According to rVV10, rhombohedral Ge3Bi2Se2Te4 in R3m, #160 (remark: without LO-TO splitting) has an ω_max(Γ) of 177 cm-1. At the GGA-PBEsol level, beta-WB in Cmcm (+1.2% uniaxial strain along [010]) (remark: without LO-TO splitting) shows an ω_max(Γ) of 690 cm-1. According to HSEsol, tetragonal V3Se2 in I4/mmm, #139 (on the lattice of V3Te2) has a calculated bandgap energy of 0.0 eV. At the AM05 level, Zr2C in P-3m1 (remark: doubtful) shows a mean Fermi velocity ⟨vF⟩ of 2.905 10⁵ m/s. According to r²SCAN, orthorhombic ScGaAl2N4 in Cmmm, #65 (-1.2% uniaxial strain along [100]) has a lattice parameter a of 5.886 Å, a unit cell dimension b of 8.480 Å, a unit-cell edge length c of 2.998 Å, a mass density of 4.986 g/cm3, an avg. NN distance rNN of 2.086 Å and a smallest first-neighbour distance of gallium of 2.064 Å. According to MACE-MPA-0 (machine-learned potential), rhombohedral Sr2CoCu in R3m, #160 has a volume per atom of 30 Å^3/atom. According to GGA-PBEsol, tetragonal Al2SnTe in I-42d, #122 has a volume per atom of 30 Å^3/atom. At the PET-MAD-S 1.6 (machine-learned potential) level, LaScPt2 in Amm2 shows a lowest zone-centre optic mode frequency (negative when imaginary) of 54.33 cm-1. According to SCAN, hexagonal NbAl2 in P6/mmm, #191 has an average DOS within approximately ±0.2 eV of the Fermi level of 0.610 states/eV per atom and a mean Fermi velocity ⟨vF⟩ of 4.089 10⁵ m/s. At the GGA-PBEsol level, Ba2Fe2Rh2SbAs3 in C2 shows a calculated bandgap energy of 0.0 eV. According to SevenNet-0+D3(BJ) (machine-learned potential), trigonal SrNiTeO6 in P312, #149 (+2.4% biaxial strain in the (0001) plane) has a volume per atom of 14 Å^3/atom. According to GGA-PBEsol, tetragonal Mo2Cu in I4/mmm, #139 has an elastic-constant Debye temperature TD of 370.1 K. According to PET-OMAD-S (machine-learned potential), trigonal ZnSbAs in P3m1, #156 has a bulk modulus K of 60 GPa. At the ωB97X level, rhombohedral LiScSn2O6 in R3, #146 shows a calculated bandgap energy of 9.3 eV. At the r²SCAN level, CsIrO2 in P-3m1 shows a formation energy from the elements of -0.8 eV atom⁻¹. According to optB88-vdW, rhombohedral RbLi2SbBr6 in R-3, #148 has a volume per atom of 33 Å^3/atom. At the r²SCAN level, orthorhombic Ga3BNSb3 in Amm2, #38 (on the lattice of Ga3BNAs3) (remark: without LO-TO splitting) shows an ω_max(Γ) of 754 cm-1. At the r²SCAN level, orthorhombic PbCdSe2 in Pmc21, #26 shows an electron effective mass of 0.47 m_e. According to r²SCAN, orthorhombic AgSn2Te3 in Immm, #71 (+2% uniaxial strain along [010]) has a calculated bandgap energy of 0.0 eV. According to HSE, Na2SrSiO4 in I-42m has an electron effective mass of 0.43 m_e. According to HSE, rhombohedral LiSc2TaO6 in R3, #146 (+0.75% biaxial strain in the (0001) plane) has a lattice parameter a of 5.316 Å, a unit-cell edge length c of 14.34 Å, a mass density of 5.306 g/cm3, an avg. NN distance rNN of 2.001 Å, a smallest first-neighbour distance of tantalum of 1.926 Å and a longest Ta–neighbour distance in the first coordination sphere of 2.065 Å. At the HSE level, orthorhombic Nb2Pd3 in Immm, #71 (+3% uniaxial strain along [010]) shows a calculated bandgap energy of 0.0 eV. According to HISS, CaPdSn in P4/nmm (on the lattice of CaNiSn) (remark: without LO-TO splitting) has an ω_max(Γ) of 220 cm-1. According to MACE-MPA-0 (machine-learned potential), cubic Sr2AlAsO6 in Fm-3m, #225 has a formation energy from the elements of -2.6 eV atom⁻¹. According to r²SCAN, monoclinic In2GaAlP4 in Pm, #6 has a volume per atom of 23 Å^3/atom. At the HSE level, cubic perovskite CsYbCl3 shows a calculated bandgap energy of 3.2 eV. At the LDA level, orthorhombic K2NaLiZn2Te4 in C222, #21 (remark: doubtful) shows a hole conductivity effective mass (directional harmonic mean) of 0.642 m_e. At the r²SCAN level, tetragonal ScAlN2 in I41/amd, #141 (+1.5% biaxial strain in the (001) plane) shows a volume per atom of 10 Å^3/atom. At the rev-vdW-DF2 level, tetragonal B2AsN in P-4m2, #115 (+0.5% biaxial strain in the (001) plane) shows an elastic strain energy of 0.676 meV per atom and an average of the two in-plane principal stresses (tension taken as positive) of 2.146 GPa. At the LMBJ level, orthorhombic Mg4ZnS2Se3 in Imm2, #44 (+1.5% biaxial strain in the (001) plane) shows a calculated bandgap energy of 3.9 eV. At the vdW-DF2 level, trigonal MgLaPt2Zn2 in P-3m1, #164 shows a volume per atom of 21 Å^3/atom. At the HSE level, triclinic Na2La4Ta2S11O in P1, #1 (at 1.5 GPa) shows a calculated lowest direct bandgap of 2.385 eV.